Relaxed structures from a DFT study of Al(CH2CHCH2)(N(CH3)2) adsorbed on Al-terminated Ni2Al3(10-11)

They can include metastable forms and reference structures, such as a clean host or a free molecule. Learned potentials proposed many of the starting structures, and made any amorphous part.

A slab (Al61C5H11NNi30), relaxed in rev-vdW-DF2 with the first 50 atoms held:
108
Lattice="11.7163 0 0 -5.5533 10.3166 0 0 0 25" pbc="T T F"
Al 5.361 1.13 6
Al 1.908 3.193 6
Al -1.546 5.256 6
Al 6.716 7.32 6
Al 3.262 9.383 6
Al 2.685 0.572 6.107
Al 8.154 1.882 6.054
Al -0.769 2.635 6.107
Al 4.7 3.946 6.054
Al 7.493 4.698 6.107
Al 1.246 6.009 6.054
Al 4.039 6.762 6.107
Al -2.208 8.072 6.054
Al 0.585 8.825 6.107
Al 6.055 10.136 6.054
Ni 9.837 0.777 7.418
Ni 6.383 2.841 7.418
Ni 2.929 4.904 7.418
Ni -0.524 6.967 7.418
Ni -3.978 9.031 7.418
Ni 7.162 0.221 7.528
Ni 3.708 2.284 7.528
Ni 0.254 4.348 7.528
Ni -3.2 6.411 7.528
Ni 5.063 8.474 7.528
Al 2.598 0.427 8.839
Al -0.856 2.49 8.839
Al 7.407 4.553 8.839
Al 3.953 6.617 8.839
Al 0.499 8.68 8.839
Al 5.391 1.179 8.892
Al 8.184 1.932 8.946
Al 1.937 3.243 8.892
Al 4.73 3.995 8.946
Al -1.517 5.306 8.892
Al 1.276 6.059 8.946
Al 6.746 7.369 8.892
Al -2.178 8.122 8.946
Al 3.292 9.433 8.892
Al 6.085 10.185 8.946
Ni 7.074 0.074 10.257
Ni 3.62 2.138 10.257
Ni 0.166 4.201 10.257
Ni -3.287 6.264 10.257
Ni 4.975 8.328 10.257
Ni 0.945 1.582 10.366
Ni 9.207 3.645 10.366
Ni 5.753 5.708 10.366
Ni 2.299 7.771 10.366
Ni -1.155 9.835 10.366
Al 4.668 3.859 11.629
Al 1.188 5.934 11.633
Al 6.013 10.053 11.643
Al 2.592 0.424 11.687
Al 5.404 1.228 11.741
Al 8.088 1.773 11.709
Al -0.861 2.487 11.684
Al 3.962 6.62 11.69
Al -2.276 7.966 11.7
Al 0.513 8.696 11.705
Al 1.964 3.283 11.774
Al 7.439 4.616 11.767
Al -1.482 5.335 11.795
Al 6.753 7.414 11.815
Al 3.334 9.471 11.759
Ni 9.083 3.48 13.147
Ni 0.832 1.412 13.195
Ni 6.453 2.883 13.209
Ni 5.641 5.514 13.193
Ni 2.212 7.586 13.171
Ni -1.238 9.68 13.166
Ni 9.878 0.881 13.287
Ni 2.976 5.001 13.268
Ni -0.506 7.083 13.272
Ni -3.891 9.118 13.297
Al 2.786 0.725 14.394
Al 5.494 1.075 14.418
Al -0.739 2.776 14.396
Al 4.528 3.601 14.354
Al 1.034 5.739 14.381
Al 4.132 6.89 14.417
Al 3.197 9.435 14.44
Al 5.875 9.817 14.384
Al 1.876 3.208 14.478
Al -1.679 5.307 14.493
Al 6.801 7.24 14.541
Al 0.642 8.847 14.455
Al 7.362 4.545 14.673
Al -2.204 8.087 14.695
Al 8.143 1.81 14.77
Al -3.256 6.283 16.451
C 8.196 2.627 16.637
C 7.377 3.923 16.665
N -2.26 7.987 16.7
H 9.262 2.869 16.826
H 6.303 3.668 16.788
H -0.39 7.001 16.922
H -4 9.19 16.902
H -2.471 10.017 17.343
H 7.891 1.928 17.439
C -0.968 7.809 17.395
H -0.369 8.74 17.367
C -3.019 9.056 17.382
C 7.797 4.955 17.748
H 6.936 5.319 18.331
H -3.183 8.799 18.443
H 8.533 4.538 18.453
H -1.132 7.543 18.454

A slab (Al61C5H11NNi30), relaxed in rev-vdW-DF2 with the first 50 atoms held:
108
Lattice="11.7163 0 0 -5.5533 10.3166 0 0 0 25" pbc="T T F"
Al 5.361 1.13 6
Al 1.908 3.193 6
Al -1.546 5.256 6
Al 6.716 7.32 6
Al 3.262 9.383 6
Al 2.685 0.572 6.107
Al 8.154 1.882 6.054
Al -0.769 2.635 6.107
Al 4.7 3.946 6.054
Al 7.493 4.698 6.107
Al 1.246 6.009 6.054
Al 4.039 6.762 6.107
Al -2.208 8.072 6.054
Al 0.585 8.825 6.107
Al 6.055 10.136 6.054
Ni 9.837 0.777 7.418
Ni 6.383 2.841 7.418
Ni 2.929 4.904 7.418
Ni -0.524 6.967 7.418
Ni -3.978 9.031 7.418
Ni 7.162 0.221 7.528
Ni 3.708 2.284 7.528
Ni 0.254 4.348 7.528
Ni -3.2 6.411 7.528
Ni 5.063 8.474 7.528
Al 2.598 0.427 8.839
Al -0.856 2.49 8.839
Al 7.407 4.553 8.839
Al 3.953 6.617 8.839
Al 0.499 8.68 8.839
Al 5.391 1.179 8.892
Al 8.184 1.932 8.946
Al 1.937 3.243 8.892
Al 4.73 3.995 8.946
Al -1.517 5.306 8.892
Al 1.276 6.059 8.946
Al 6.746 7.369 8.892
Al -2.178 8.122 8.946
Al 3.292 9.433 8.892
Al 6.085 10.185 8.946
Ni 7.074 0.074 10.257
Ni 3.62 2.138 10.257
Ni 0.166 4.201 10.257
Ni -3.287 6.264 10.257
Ni 4.975 8.328 10.257
Ni 0.945 1.582 10.366
Ni 9.207 3.645 10.366
Ni 5.753 5.708 10.366
Ni 2.299 7.771 10.366
Ni -1.155 9.835 10.366
Al 1.187 5.942 11.633
Al -2.269 8.014 11.64
Al 8.12 1.776 11.704
Al 1.974 3.312 11.703
Al 4.667 3.849 11.654
Al 7.418 4.552 11.688
Al 3.973 6.661 11.712
Al 6.785 7.413 11.732
Al 0.502 8.715 11.716
Al 5.984 10.045 11.707
Al 2.643 0.491 11.778
Al 5.438 1.223 11.752
Al -0.833 2.526 11.764
Al -1.508 5.367 11.752
Al 3.318 9.482 11.754
Ni 0.872 1.406 13.152
Ni 9.102 3.46 13.212
Ni 3.011 5.003 13.23
Ni 5.635 5.536 13.163
Ni 2.175 7.581 13.184
Ni -3.962 9.124 13.218
Ni -1.291 9.654 13.242
Ni 9.88 0.872 13.314
Ni 6.477 2.915 13.288
Ni -0.474 7.071 13.262
Al 2.02 3.122 14.338
Al 5.305 1.145 14.417
Al 4.597 3.722 14.45
Al 7.547 4.847 14.382
Al -1.544 5.254 14.431
Al 1.078 5.671 14.38
Al 6.619 7.376 14.39
Al -2.428 7.785 14.391
Al 3.296 9.36 14.409
Al 4.049 6.817 14.489
Al 0.646 8.936 14.45
Al -0.649 2.734 14.559
Al 8.031 1.704 14.696
Al 6.014 10.055 14.681
Al 2.624 0.456 14.753
C 1.844 0.433 16.648
Al 10.286 1.55 16.638
N 8.33 1.816 16.716
C -5.075 10.042 16.66
H 8.596 3.93 16.815
H 6.819 8.954 16.779
H 1.71 1.5 16.913
H 2.294 10.097 17.127
H 6.933 3.369 17.184
C 8.008 3.138 17.304
H 2.532 0.016 17.409
C 7.624 0.784 17.514
H 6.53 0.93 17.464
C 11.192 0.2 17.746
H 4.943 9.703 18.017
H 8.238 3.155 18.385
H 7.94 0.836 18.57
H -0.021 0.533 18.67
